| crystal | system | theory | remark | result |
|---|---|---|---|---|
| SiO2 on Si(001) under 1.5% biaxial compression | Si dangling bond (backed by three Si, a centre of the Pb family) near the interface, distance from interface 1 into the Si: 0.9 Å | HSE06 | one site in one model; this method failed its lab check | transition level above valence band of Si (0/-1) 0.72 eV; transition level below conduction band of Si (0/-1) 0.23 eV; transition level above valence band of amorphous SiO2 (0/-1) 4.26 eV; transition level below conduction band of amorphous SiO2 (0/-1) 3.21 eV |
| CH3NH* on Ni(111) | - | r2SCAN+rVV10//rev-vdW-DF2 | the same calculation in rev-vdW-DF2 missed its lab check | formation energy (against CH4(g), NH3(g) and H2(g)) 0.48 eV |
| the gas-phase ion-pair formation e⁻ + TeI4 → TeI3⁺ + I⁻ + e⁻ | - | PBE0-D3(BJ)//ωB97X-D3(BJ) | not checked against measurements | thermochemical threshold energy at 0 K 5.52 eV |
| the gas-phase dissociative ionization e⁻ + SiHFBrI → SiHBrI + F⁺ + 2 e⁻ | - | B2GP-PLYP-D3(BJ)//ωB97X-D3(BJ) | not checked against measurements | thermochemical threshold energy at 0 K 23.70 eV |